Q: What does HSE06 give for Ag2TeS (Cmc21)?
A: The calculated band-gap energy is 0.00 eV.

Task: estimate the RPBE result for the (111) surface plane of Ni3IrSi8 (Pm-3m) (spin polarization neglected).
Answer: surface energy γ 0.90 J m⁻²

Q: What does r²SCAN+rVV10 give for the (210) surface plane of Li2InAlTe4 (C2)?
A: The surface energy γ is 0.48 J m⁻².

Task: estimate the r2SCAN result for the (201) surface plane of ScRhGe (Pnma).
Answer: workfunction 3.95 eV

Task: estimate the r2SCAN result for NdNiGe (Pnma).
Answer: ρ_calc 8.01 g/cm³, energy relative to competing phases 40 meV per atom and DOS at EF 0.84 per eV per atom

Q: What does r²SCAN, against HSE06's band edges give for a Na dopant on an Al site (Na_{Al}) in Al2CS (I-42d)?
A: The donor ionization energy is 2.22 eV, the acceptor ionization energy ΔEA from the valence band edge is 1.89 eV, the deepest defect transition level, from the nearer of the VBM and CBM is 0.63 eV, the defect-related photoluminescence (PL) peak energy is 1.61 eV and the classical carrier capture barrier ΔEb is 2.26 eV.

Task: estimate the r2SCAN result for LiBa4B3N6 (Im-3m).
Answer: mean atomic volume 17.3 Å³ per atom

Q: What does r2SCAN give for Cu4Al3 (R-3)?
A: The calculated band-gap energy is 0.00 eV.
As measured, Cu4Al3 (monoclinic) has a band gap of 0 eV (metallic, no gap).

Q: What does G0W0 from r²SCAN (with r²SCAN's spin-orbit coupling added) give for Ba3In2O5F2 (I4/mmm)?
A: The calculated min. direct gap (G0W0, incl. SOC) is 4.93 eV and the calculated ΔEg (direct minus fundamental, SOC-corrected G0W0) is 0.98 eV.

Q: What does r2SCAN give for the (0001) surface plane of NdDy (R3m) (remark: on the first side of (0001), next to Nd)?
A: The final-state energy for H2 dissociation onto adjacent sites (r2SCAN) is -1.65 eV.

Q: What does r2SCAN give for a C self-interstitial (C_{i}) in Zr3NbC4 (R-3m)?
A: The binding energy (BE) of one additional C atom is -3.14 eV, the partial atomic volume of a single added C atom is 9.6 Å³ and the change in the cell's net magnetic moment due to a single carbon interstitial is 0.00 μ_B.

Task: estimate the r²SCAN+rVV10 result for LaAsP4 (P21/m) (remark: no self-trapped carrier was found).
Answer: self-trapping energy of the hole polaron 0.00 eV

Q: What does HSE06 give for Ti2SnO6 (Pnnm)?
A: The calculated band-gap energy is 3.48 eV.

Q: What does LDA give for HfTe3 (P21/m) (compare: mixture)?
A: The LDA equilibrium volume is 27.10 Å³ per atom and the energy of formation ΔEf (DFT-LDA) is -0.643 eV atom⁻¹.

Q: What does r2SCAN give for Mg17Al12 (I-43m)?
A: The mean atomic volume is 19.6 Å³ per atom.

Q: What does r2SCAN give for SrGaGe (P63/mmc)?
A: The E_f is -0.64 eV atom⁻¹.

Task: estimate the r²SCAN+rVV10 result for the (10-11) surface plane of boron subphosphide (B6P) (R-3m).
Answer: surface energy γ 2.86 J m⁻²

Q: What does GW (G0W0 from r²SCAN) give for RbBaPS4 (Pnma) (start: r²SCAN)?
A: The calculated band-gap energy is 4.60 eV.

Task: estimate the r²SCAN+rVV10 result for the (110) surface of LiGaPo2 (I-42d).
Answer: electron affinity (semilocal DFT) 4.05 eV and semilocal IP 5.16 eV

Q: What does r²SCAN+D4 give for Hf2PSe2 (R-3m)?
A: The bulk elastic modulus is 45 GPa.

Task: estimate the HSE06 result for Cu2HgGeTeS3 (Cm).
Answer: calculated lowest direct bandgap 0.91 eV, calculated electronic band gap Eg with SOC included 0.86 eV, ρ_calc 5.84 g/cm³ and energy relative to competing phases 61 meV per atom

Task: estimate the r2SCAN result for ZrVTc2 (Fm-3m).
Answer: mean energy for a set of vacant lattice sites 1.82 eV

Task: estimate the r2SCAN result for perovskite YGaO3 (Pnma).
Answer: ρ_calc 6.23 g/cm³, energy relative to competing phases 31 meV per atom and crystal binding energy relative to isolated atoms 6.07 eV atom⁻¹

Task: estimate the HSE06 result for delafossite PrCuO2 (remark: 4f moments left out).
Answer: net spin moment 0.00 μB per atom